When a Va_P-Be_In pair in zinc-blende indium phosphide (F-43m) (net charge +2 e) is calculated with r²SCAN (remark: such values missed their lab check, which had only other elements; one k-point can split like atoms by about 0.3 eV), the initial-state P 2p core-level binding-energy shift relative to the perfect crystal, averaged over 3 atoms 5.6 Å from the defect center is 0.64 eV.